Calculated properties

Calculations on a neutral Si atom on As's site in clean GaAs(111)B-(2×2) surface (slab model with a 1.66 nm² lateral cell) with r2SCAN+rVV10 (remark: this method missed its lab check) yield an energy of the substituent replacing an adatom relative to layer 5 (negative if favourable) of -0.38 eV, an E_seg from atomic layer 5 to a surface-layer site carrying an adatom (negative if favourable) of -0.13 eV, a segregation energy from the fifth atomic plane to a 3-fold site in the topmost plane (negative means favourable) of 0.15 eV and an E_seg (atomic layer 5 → 3, negative if favorable) of 0.03 eV. Calculations on a neutral Te atom on As's site in clean GaAs(111)B-(2×2) surface (slab model with a 1.66 nm² lateral cell) with r2SCAN+rVV10 (remark: this method missed its lab check) yield an energy of the substituent replacing an adatom relative to layer 5 (negative if favourable) of -0.50 eV, a segregation energy from the fifth atomic plane to a 3-fold site in the topmost plane (negative means favourable) of -0.67 eV and an E_seg (atomic layer 5 → 3, negative if favorable) of -0.14 eV.